PBEsol gives Y2Cu2GeSn (P-6m2, hexagonal) an elastic stiffness constant C33 of 101.5 GPa, an elastic stiffness constant C44 of 61.40 GPa, a Voigt-Reuss-Hill Poisson ratio ν_VRH of 0.243, a polycrystalline longitudinal sound velocity of 4.871 km s⁻¹, a speed of sound (shear waves, polycrystal) of 2.836 km s⁻¹ and a Debye temperature (elastic) of 346.0 K.
PET-MAD-S 1.6 (machine-learned potential) gives RhZrLiSi (F-43m, cubic) a volume per atom of 14.7 Å3/atom.
r2SCAN+D3(BJ) gives 1T-VSe2 (P-3m1) (+3% shear strain between [1-100] and [11-20]) a magnetization M of 0.36 μB per atom.
r2SCAN gives Al4N3P (P3m1, trigonal) a formation energy from the elements of -1.14 eV atom⁻¹.